Calculated properties

anosovite-type Ta3N5; HSE06; calculated energy gap: 2.26 eV
spinel HgAl2S4; r²SCAN; calculated energy gap: 1.75 eV